We ran r²SCAN on Li4InOsO6 (C2, No. 5) and found that its E(VB) − E(VB−1) in the spin channel of the valence-band maximum is 0.08 eV.